At the r2SCAN+rVV10 level, monoclinic K₂Y₂PaSe₆ [C2/m, monoclinic] shows an electrons per atom (filled shells, K 3p) of 6.0, a band centre from the valence band top (filled shells, K 3p) of -14.66 eV, an electrons per atom (filled shells, Y 4d) of 1.7, an electrons per atom (filled shells, Pa 6d) of 2.4, an electrons per atom (filled shells, Pa 5f) of 1.8 and a band centre from the valence band top (filled shells, Pa 5f) of -1.05 eV.
At the r2SCAN+rVV10 level, triclinic C₆H₇Cl₂N [P1̄, triclinic] shows an electrons per atom (filled shells, Cl 3p) of 5.4 and a band centre from the valence band top (filled shells, Cl 3p) of -1.30 eV.
At the r2SCAN level, monoclinic Rb₂CeO₃ [C2/m, monoclinic] shows an electrons per atom (filled shells, Rb 4p) of 5.9, a band centre from the valence band top (filled shells, Rb 4p) of -9.80 eV, an electrons per atom (filled shells, Ce 5d) of 1.5, a band centre from the valence band top (filled shells, Ce 5d) of -1.72 eV, an electrons per atom (filled shells, Ce 4f) of 0.9 and a band centre from the valence band top (filled shells, Ce 4f) of -0.60 eV.
According to r2SCAN, orthorhombic CrCo₂Ni₅ [Pbam, orthorhombic] has an electrons per atom (filled shells, Cr 3d) of 5.1, a band centre from the Fermi level (filled shells, Cr 3d) of -2.83 eV, an electrons per atom (filled shells, Co 3d) of 7.7, a band centre from the Fermi level (filled shells, Co 3d) of -3.05 eV, an electrons per atom (filled shells, Ni 3d) of 8.8 and a band centre from the Fermi level (filled shells, Ni 3d) of -2.38 eV.
At the r2SCAN level, rhombohedral Tl₂CaSnO₆ [R3, rhombohedral] shows an electrons per atom (filled shells, Tl 6s) of 0.8, a band centre from the valence band top (filled shells, Tl 6s) of -4.96 eV, an electrons per atom (filled shells, Tl 6p) of 0.7, a band centre from the valence band top (filled shells, Tl 6p) of -2.37 eV, an electrons per atom (filled shells, Sn 5s) of 0.6 and a band centre from the valence band top (filled shells, Sn 5s) of -5.62 eV.
At the r2SCAN level, tetragonal AgGaSiS₄ [I4̄, tetragonal] shows an electrons per atom (filled shells, Ag 4d) of 9.8, a band centre from the valence band top (filled shells, Ag 4d) of -2.56 eV, an electrons per atom (filled shells, Ga 4s) of 1.0, a band centre from the valence band top (filled shells, Ga 4s) of -7.84 eV, an electrons per atom (filled shells, Ga 4p) of 1.7 and an electrons per atom (filled shells, Si 3p) of 2.2.
According to r2SCAN, tetragonal Ca₂Pt₃Ga₄Si [P4̄m2, tetragonal] has an electrons per atom (filled shells, Pt 5d) of 9.1, a band centre from the Fermi level (filled shells, Pt 5d) of -3.68 eV, an electrons per atom (filled shells, Ga 4s) of 1.2, a band centre from the Fermi level (filled shells, Ga 4s) of -6.92 eV, an electrons per atom (filled shells, Ga 4p) of 2.3 and a band centre from the Fermi level (filled shells, Ga 4p) of -3.69 eV.
At the r2SCAN level, monoclinic Y₆SiP₂Se₃ [C2/m, monoclinic] shows an electrons per atom (filled shells, Y 4d) of 2.0, an electrons per atom (filled shells, Si 3p) of 3.3, a band centre from the Fermi level (filled shells, Si 3p) of -1.88 eV, an electrons per atom (filled shells, P 3p) of 4.0, a band centre from the Fermi level (filled shells, P 3p) of -3.30 eV and an electrons per atom (filled shells, Se 4p) of 4.7.
At the r2SCAN+U level, monoclinic Mn(SeO₃)₂ (manganese(IV) selenite) [P2₁/c, monoclinic] shows an electrons per atom (filled shells, Mn 3d) of 4.8, a band centre from the valence band top (filled shells, Mn 3d) of -3.92 eV, an electrons per atom (filled shells, Se 4p) of 2.0, a band centre from the valence band top (filled shells, Se 4p) of -4.69 eV, an electrons per atom (filled shells, O 2p) of 4.8 and a band centre from the valence band top (filled shells, O 2p) of -2.75 eV.
According to r2SCAN, Y3TaB7 [Cmcm] has an electrons per atom (filled shells, Y 4d) of 2.0, a band centre from the Fermi level (filled shells, Y 4d) of -2.68 eV, an electrons per atom (filled shells, Ta 5d) of 3.8, a band centre from the Fermi level (filled shells, Ta 5d) of -3.06 eV, an electrons per atom (filled shells, B 2p) of 2.5 and a band centre from the Fermi level (filled shells, B 2p) of -3.33 eV.
According to r2SCAN, orthorhombic La₂Si [Pnma, orthorhombic] has an electrons per atom (filled shells, La 5d) of 2.1, a band centre from the Fermi level (filled shells, La 5d) of -1.58 eV, an electrons per atom (filled shells, La 4f) of 0.1, a band centre from the Fermi level (filled shells, La 4f) of -1.16 eV, an electrons per atom (filled shells, Si 3p) of 3.0 and a band centre from the Fermi level (filled shells, Si 3p) of -1.78 eV.
At the r2SCAN level, Pd6SnTeS [I4mm] shows an electrons per atom (filled shells, Pd 4d) of 9.3, a band centre from the Fermi level (filled shells, Pd 4d) of -3.14 eV, an electrons per atom (filled shells, Sn 5s) of 1.4, a band centre from the Fermi level (filled shells, Sn 5s) of -8.14 eV, an electrons per atom (filled shells, Sn 5p) of 2.5 and a band centre from the Fermi level (filled shells, Sn 5p) of -4.50 eV.
At the r2SCAN+rVV10 level, rhombohedral Tl₃In₃SnBr₈ [R3̄m, rhombohedral] shows an electrons per atom (filled shells, Tl 6s) of 2.0, a band centre from the valence band top (filled shells, Tl 6s) of -4.43 eV, an electrons per atom (filled shells, Tl 6p) of 0.8, an electrons per atom (filled shells, In 5s) of 1.9, a band centre from the valence band top (filled shells, In 5s) of -2.67 eV and an electrons per atom (filled shells, In 5p) of 0.8.
According to r2SCAN, tetragonal YMg₄Ag₅ [P4/mmm, tetragonal] has an electrons per atom (filled shells, Y 4d) of 2.3, a band centre from the Fermi level (filled shells, Y 4d) of -1.84 eV, an electrons per atom (filled shells, Ag 4d) of 9.9 and a band centre from the Fermi level (filled shells, Ag 4d) of -5.28 eV.
At the r2SCAN+rVV10 level, orthorhombic MnTaTe₂ [Cmce, orthorhombic] shows an electrons per atom (filled shells, Te 5p) of 4.3 and a band centre from the Fermi level (filled shells, Te 5p) of -3.73 eV.
According to r2SCAN, tetragonal Y₂NiAg [P4/mmm, tetragonal] has an electrons per atom (filled shells, Y 4d) of 2.2, a band centre from the Fermi level (filled shells, Y 4d) of -1.95 eV, an electrons per atom (filled shells, Ni 3d) of 8.9, a band centre from the Fermi level (filled shells, Ni 3d) of -1.81 eV, an electrons per atom (filled shells, Ag 4d) of 9.7 and a band centre from the Fermi level (filled shells, Ag 4d) of -5.25 eV.
At the r2SCAN level, rhombohedral Sr₂CaPt₇Al₂ [R3̄m, rhombohedral] shows an electrons per atom (filled shells, Pt 5d) of 9.2, a band centre from the Fermi level (filled shells, Pt 5d) of -3.35 eV, an electrons per atom (filled shells, Al 3p) of 2.3 and a band centre from the Fermi level (filled shells, Al 3p) of -4.31 eV.
At the r2SCAN+rVV10 level, hexagonal Rb₆LuS₄ [P6₃mc, hexagonal] shows an electrons per atom (filled shells, Rb 4p) of 6.0, a band centre from the Fermi level (filled shells, Rb 4p) of -13.72 eV, an electrons per atom (filled shells, Lu 5d) of 2.1, an electrons per atom (filled shells, Lu 4f) of 14, a band centre from the Fermi level (filled shells, Lu 4f) of -6.06 eV and an electrons per atom (filled shells, S 3p) of 5.1.
According to r2SCAN, rhombohedral Cs₂TiPo₃O₁₂ [R3̄m, rhombohedral] has an electrons per atom (filled shells, Cs 5p) of 6.0, a band centre from the valence band top (filled shells, Cs 5p) of -5.72 eV, an electrons per atom (filled shells, Ti 3d) of 2.0, a band centre from the valence band top (filled shells, Ti 3d) of -2.80 eV, an electrons per atom (filled shells, Po 6p) of 1.3 and a band centre from the valence band top (filled shells, Po 6p) of -4.76 eV.
At the r2SCAN level, monoclinic Sc₂Fe₁₂P₇ [Pm, monoclinic] shows an electrons per atom (filled shells, Sc 3d) of 2.1, a band centre from the Fermi level (filled shells, Sc 3d) of -2.91 eV, an electrons per atom (filled shells, Fe 3d) of 6.8, a band centre from the Fermi level (filled shells, Fe 3d) of -2.81 eV, an electrons per atom (filled shells, P 3p) of 3.9 and a band centre from the Fermi level (filled shells, P 3p) of -5.40 eV.
According to r2SCAN+rVV10, orthorhombic Cs₂PdCl₂F₂ [Cmmm, orthorhombic] has an electrons per atom (filled shells, Cs 5p) of 6.0, a band centre from the valence band top (filled shells, Cs 5p) of -6.72 eV, an electrons per atom (filled shells, Pd 4d) of 8.6, a band centre from the valence band top (filled shells, Pd 4d) of -1.40 eV, an electrons per atom (filled shells, Cl 3p) of 5.5 and a band centre from the valence band top (filled shells, Cl 3p) of -2.06 eV.
According to r2SCAN+rVV10, monoclinic Ag₃TcBr₆Cl₂ [C2/m, monoclinic] has an electrons per atom (filled shells, Cl 3p) of 5.5 and a band centre from the Fermi level (filled shells, Cl 3p) of -3.01 eV.
At the r2SCAN level, monoclinic Sr₂GdRuO₆ [C2/m, monoclinic] shows an electrons per atom (filled shells, O 2p) of 5.0 and a band centre from the valence band top (filled shells, O 2p) of -2.53 eV.
According to r2SCAN, orthorhombic Co₂Ni₅Rh [Pbam, orthorhombic] has an electrons per atom (filled shells, Co 3d) of 7.7, a band centre from the Fermi level (filled shells, Co 3d) of -3.04 eV, an electrons per atom (filled shells, Ni 3d) of 8.8, a band centre from the Fermi level (filled shells, Ni 3d) of -2.37 eV, an electrons per atom (filled shells, Rh 4d) of 8.4 and a band centre from the Fermi level (filled shells, Rh 4d) of -3.34 eV.